## C substituting for Si at the tetragonal WSi₂(110)/Ta-terminated WC-type TaN(0001) coincidence interface, 0.71 nm² of interface per solute atom, surface cell ratio 4:9, relative rotation 0.2°, residual TaN strain 3.1% / 2.3%
r2SCAN results
remark: not checked against measurements; an idealized interface, with no sites tried inside the TaN; the host has moments that may be an artifact; the conductor would break within itself first
ΔE_seg (substitutional site in bulk WSi₂ → TaN fracture surface, < 0 if bound): -3.44 eV